Computed values

Within DD-PBE0 on HSE06 geometries, Pd substituting for Zn in wurtzite ZnO (charge -1, spin 1/2, about Cs symmetry, nucleus: Zn with 4 O at 1.95 to 1.98 Å, 2.96 Å from the atom with the most spin, mean of 2 alike) (remark: the isotropic part lacks core polarization) is found to have an isotropic hyperfine coupling constant of ⁶⁷Zn of -6.03 MHz and an axial component (A∥ − A_iso)/2 of the ⁶⁷Zn hyperfine tensor of -0.61 MHz.